First-principles data

We ran HSE on orthorhombic CoAsO₄ (Pnc2, no. 30) and found that its theoretical largest Eg near the Fermi energy is 3.414 eV and its theoretical highest occupied to lowest unoccupied eigenvalue gap is 3.414 eV.

When Mn substituting for Fe in Fe3Te8 (R-3) (1 in 9) is calculated with GGA-PBEsol (remark: doubtful), the DOS spin polarization near EF is -27.75 %.